DFT results

H-terminated Si(111) (apart from the reaction site), band of the rock of GeH3 bonded to Si (mixed with the motion of the slab's own bonds; 2 modes per cell) at the reacting site after the step GeH4(g) → GeH3* + H* (at two neighbouring top atoms (bare Si and bare Si)), 1.2 nm² supercell
functional: PBEsol
remark: the product may have lower forms; less sure, as it couples to atoms that were held
intensity-weighted harmonic frequency ΣI_iω_i/ΣI_i: 452 1/cm

α-cristobalite SiO2(101) surface with 4.9 single silanol groups per nm², band of the bend of OH bonded to Si (the highest in wavenumber of 3 such; one mode per cell) at the reacting site after the step O-H* + Hf(OMe)4 → O-Hf(OMe)3* + MeOH, 1.6 nm² supercell
functional: PBEsol
remark: such values missed their lab check in r2SCAN+rVV10; the product may have lower forms
harmonic vibrational wavenumber ν̃: 1086 1/cm